According to r²SCAN+U, monoclinic tribarium tungstate (space group P2₁/c) has a formation energy of -2.93 eV/atom.
According to r²SCAN, trigonal CuScS₂ (space group P3m1) has a formation energy of -1.49 eV/atom.
At the r²SCAN+rVV10 level, tetragonal CsAg₄InSnAs₄Se₁₂ (space group I4̄) shows a formation energy of -0.34 eV/atom.
At the r²SCAN level, InBi (space group P63/mmc) shows a formation energy of 0.12 eV/atom.
At the r²SCAN level, Ga4Hf3Ge2O16 (space group C2/m) shows a formation energy of -2.59 eV/atom.
At the r²SCAN+U level, tetragonal MgTiTeO₆ (space group P4₂nm) shows a formation energy of -2.37 eV/atom.
At the r²SCAN level, orthorhombic BaMg(TeO₃)₂ (space group Pnma) shows a formation energy of -2.01 eV/atom.
According to r²SCAN+rVV10, CsSr2Bi (space group R-3m) has a formation energy of -0.52 eV/atom.
At the r²SCAN+rVV10 level, orthorhombic Li₂In₄AlAs₃Se₄ (space group Cmc2₁) shows a formation energy of -0.78 eV/atom.
At the r²SCAN level, Rh2Si (space group P-62m) shows a formation energy of -0.67 eV/atom.
At the HSE06 level, cubic Li₄UO₂N₂ (space group Im3̄m) shows a formation energy of -1.65 eV/atom.
According to r²SCAN, hexagonal GdCuO₂ (space group P6₃/mmc) has a formation energy of -2.50 eV/atom.
At the r²SCAN level, orthorhombic WReB (space group Ima2) shows a formation energy of -0.26 eV/atom.
At the r²SCAN+rVV10 level, tetragonal In₄PbBi₃ (space group P4mm) shows a formation energy of 0.01 eV/atom.
At the r²SCAN+U level, monoclinic Gd₃BiTi₄O₁₄ (space group P2₁) shows a formation energy of -3.33 eV/atom.
At the r²SCAN level, Ir2Pt3P10 (space group P21/c) shows a formation energy of -0.79 eV/atom.